ordered In0.25Ga0.5Al0.25Sb in Amm2, neutral Sb on the In site, 32-atom cell, from the pure elements / r2SCAN / formation enthalpy: 1.95 eV
Zr7Te in Fm-3m, Cl substituting for Te, 1 in 4 / r2SCAN / lattice constant a: 9.010 Å / mean distance between the dopant and its 12 nearest neighbours: 3.363 Å / relative change in mean atomic volume: 1.154 %
Hf5NbIn2 in I4/mmm / PET-OMAD-S (machine-learned potential) / bulk modulus: 100 GPa
CoRu7 in P-6m2, (11-20) face, 4.0 Å film / PBEsol / γ_surf: 3.50 J/m²
Zr2MoB6 in P6/mmm, (10-10) surface, 13.9 Å film / r²SCAN+SOC (remark: doubtful: it includes the strain energy of another functional's geometry) / γ_surf: 2.66 J/m²
Al2BP3, (100) surface slab, about 7 Å thick (on the ordered crystal's own axes), with As for the outermost P / LDA / valence band maximum below the vacuum level: 5.37 eV
Sc4O5 in I4/m, neutral H interstitial, 36-atom cell, Sc-rich / r2SCAN / formation enthalpy: 0.94 eV
Mo2WS5Te in P3m1, neutral S-site vacancy (site 1 of 5), 36-atom cell, from the pure elements / HSE06 (remark: doubtful: it includes the strain energy of another functional's geometry) / formation enthalpy: 3.14 eV
Sr2OPo in P4/nmm, neutral O vacancy, 32-atom cell / r2SCAN (remark: doubtful) / M_tot per cell: 0.127 Bohr magnetons / highest spin moment of any atom: 0.015 Bohr magnetons
In2Ga2S5Se in C2 / sX-LDA / calculated energy gap: 0.62 eV
Bi2GaBa7O2 in I4/mmm, (001) face, 14.4 Å film / PBEsol / γ_surf: 0.31 J/m²
Mg2Ru2Sn in P4/mbm, (100) surface, 9.9 Å film / r2SCAN / work function φ: 3.88 eV
Sc2LuMg3N3O3 in C2/m / HSE06 / ρ: 5.386 g/cc / average distance from each atom to its closest neighbor: 2.176 Å / lattice constant a: 9.842 Å / b-axis length: 4.486 Å / lattice constant c: 6.264 Å / β (conventional cell): 107.4 °
Mo8W3Ta in Immm, (001) face, 9.4 Å film / r2SCAN / average distance from each atom to its closest neighbor: 2.603 Å / separation of the film's two opposite outermost atomic planes: 7.698 Å / min. internuclear distance: 2.461 Å
MgNaSb in P4/nmm, (101) face, 11.8 Å film / r2SCAN / calculated energy gap: 0.92 eV
ordered PdSe0.5S1.5 in Pc, freestanding sheet, 2 layers / EV93 / EA: 4.14 eV
Au2Ga2Sn in P63/mmc / PBEsol (remark: without LO-TO splitting) / highest phonon wavenumber at q = 0 (without LO–TO splitting): 172 cm^-1
ordered Zn0.2Cd0.8S0.4Te0.6 in Cm / HSE06 / ρ: 5.392 g/cc / average distance from each atom to its closest neighbor: 2.600 Å / lattice constant a: 23.05 Å / b-axis length: 4.359 Å / lattice constant c: 6.108 Å / β (conventional cell): 105.1 °
InTi4SiC2 in P-6m2 / SevenNet-0 (machine-learned potential) / bulk modulus: 147 GPa
Mg3Rh2Zn4 in C2/m, (100) surface, 16.6 Å film / r²SCAN+SOC (remark: doubtful: it includes the strain energy of another functional's geometry) / γ_surf: 1.49 J/m²
CuNb2Si2 in Immm, (100) face, 3.7 Å film / HSE06 / density of states within about 0.2 eV of the Fermi energy: 0.745 states/eV per atom
VMnRbBr6 in P312, (11-20) face, 6.7 Å film / PBEsol / γ_surf: 0.12 J/m²
Ag3TeSe3Br in R3m, As substituting for Se, 1 in 12 / MACE-MPA-0+D3(BJ) (machine-learned potential) / energy of substitution: 0.71 eV
MnO2 in Pnnm, neutral O self-interstitial, 24-atom cell / PBEsol / density of states within about 0.4 eV of the Fermi energy: 0.273 states/eV per atom / M_tot per cell: 0.072 Bohr magnetons / highest spin moment of any atom: 2.257 Bohr magnetons
TiGeO4, (100) surface slab, about 9 Å thick (on the ordered crystal's own axes), with Sn for the outermost Ti / HSE06 / calculated smallest valence-to-conduction band gap at the same k-point: 3.414 eV
PdCr3N in Pm-3m, O at the N position, 12.5% O / PBEsol (remark: not the ground state; doubtful) / density of states within about 0.4 eV of the Fermi energy: 1.274 states/eV per atom
VTi2Si2Ge in Cmmm, (010) face, 8.6 Å film / HSE06 / work function φ: 3.77 eV
Pd2SiGe5P4 in P1 / PET-MAD-S 1.6 (machine-learned potential) / bulk modulus: 92 GPa
Au4Hf in Fmmm / SOGGA / calculated energy gap: 0.00 eV
Ru6Nb2TaTi3 in P-3m1 / PBEsol / bulk modulus: 247 GPa
Hf3ZrIn3 in P63/m, (0001) surface, 12.5 Å film / PBEsol / density of states within about 0.2 eV of the Fermi energy: 0.948 states/eV per atom
Ni8Co4FeMn in Cm / PBEsol / density of states within about 0.4 eV of the Fermi energy: 1.288 states/eV per atom / spin polarisation in the vicinity of the Fermi level: -40.21 % / highest spin moment of any atom: 2.062 Bohr magnetons / energy relative to the composition-weighted average of FeCo2Ni4 and MnCo2Ni4 in their R3m forms: 8.150 meV/atom